Computed values

r2SCAN predicts that rhombohedral Ba3Pt7In2 (R-3m, no. 166) has a C11 of 156 GPa, a C12 of 68.4 GPa, a C13 of 77.6 GPa, a C33 of 185 GPa, a C44 of 38.4 GPa and a C14 of 8.7 GPa.